Task: estimate the TASK on r²SCAN+rVV10 geometries result for the short-circuited Ru(0001)/Pca2_1-Hf0.5Zr0.5O2(111)/Ru(0001) heterostructure (6 cation monolayers, chemically ordered, hcp Ru epitaxially strained to the film, sharp interfaces, monodomain, P referenced to Fm-3m fluorite, 1/2 ML F added at the top interface (1 ML = one per outermost cation), P pointing up) (remark: not checked against measurements).
Answer: top-interface n-type SBH change from its stoichiometric value 0.14 eV

Q: What does rev-vdW-DF2//r²SCAN+rVV10 give for ZrCp(NMe2)3 adsorbed on hydroxylated bixbyite Y2O3(111), with 3.1 bridging OH per nm² (adsorbed as the whole molecule, 0.52 per square nanometre) (remark: not checked against measurements)?
A: The E_ads (negative for stable adsorption) is -1.41 eV.

Task: estimate the DFT-r2SCAN result for a Zn atom (bonded to 5 O; to 4 O without the defect; 3.76 Å from the defect) at an O vacancy holding one H (charge +1; as H on metal; the missing O was bonded to 1 In, 1 Ga and 1 Zn; nearest metals In at 1.9 Å, Ga at 2.3 Å, Zn at 2.4 Å, In at 2.8 Å and In at 3.4 Å) in non-crystalline InGaZnO4 (remark: such values missed their lab check; a learned potential made the glass).
Answer: electric quadrupole interaction constant C_Q(⁶⁷Zn) 36.3 MHz and quadrupole asymmetry parameter η 0.76

Q: What does PBEsol on rescaled r²SCAN geometries (VASP) give for Ga_Si at the ESF on the (111) plane in Si (silicon) [Fd-3m] (0 charge state, its own carrier present, heavy-doping regime) (remark: not checked against measurements)?
A: The segregation energy at the site closest to the fault plane (negative = bound) is -0.065 eV and the ΔE_seg (most favorable site near the fault, negative = segregation favored) is -0.080 eV.

Q: What does r²SCAN on r²SCAN+rVV10 geometries give for a C atom (in C4H8O; bonded to 3 H and C) of reacted butanal (inserted into a surface Si-O bond) on dehydrated a-SiO2 (strained, exposed Si sites, 1.4 free OH nm⁻²) (adsorbed at an areal density of 0.69/nm²) (remark: one small patch, and a learned potential made the glass; the surface is metastable, as it has a lower form; other products may be lower)?
A: The Bader charge on C in the ground state is 0.04 e, the Bader charge on C in the core-hole state, including the charge of the hole is -1.10 e and the Bader electron gain ΔN of the adsorbate in response to core ionization (overestimates the transferred charge) is 0.07.

Task: estimate the detailed balance with unit sticking on rev-vdW-DF2 result for AlClF2 adsorbed on IrAl(110) exposing both Al and Ir atoms (remark: this method missed its lab check on binding energies).
Answer: log10 k_des(200 °C) in s⁻¹ -5.2, log10 k_des(300 °C) in s⁻¹ -1.3 and log10 k_des(400 °C) in s⁻¹ 1.4

Task: estimate the transition-state theory on rev-vdW-DF2//r²SCAN+rVV10 result for (dimethylamino)trimethylsilane adsorbed on 4H-SiC(0001), with one OH on each top Si atom (0.98 nm² cell, gas at 10 Pa) (remark: not checked against measurements; on the hexagonally stacked one of this polytype's two terraces).
Answer: base-10 logarithm of the equilibrium fractional coverage of the intact adsorbate at 250 °C, without reactions -9.2

Task: estimate the CCSD(T)//ωB97X-D3(BJ) result for the gas-phase ion-pair formation e⁻ + Si(OH)2(OEt) → Si(OH)(OEt)⁺ + OH⁻ + e⁻ (remark: not checked against measurements).
Answer: thermochemical onset at 0 K 10.32 eV